Calculations on TiZnGe in P-6m2 with PBEsol yield a density of states within about 0.2 eV of the Fermi level of 0.724 states/eV per atom, a mean Fermi velocity of 3.011 10⁵ m/s, a Drude plasma energy (mean over directions) of 3.876 eV, a Drude plasma energy (in the basal plane) of 3.478 eV, a Drude plasma energy (along c) of 4.570 eV and a resistivity times mean free path, ρλ (mean over directions) of 12.20 10⁻¹⁶ Ω m².
With optB86b-vdW, we obtain for As2CoLaNi in I-4m2 (-3% uniaxial strain parallel to [001]) a density of states within about 0.2 eV of the Fermi level of 0.874 states/eV per atom, a spin polarisation near the Fermi level of -35.81 %, a largest spin moment on one atom of 0.371 μB, an energy relative to the unstrained cell of 3.344 meV/atom and a uniaxial stress, positive in tension of -2.369 GPa.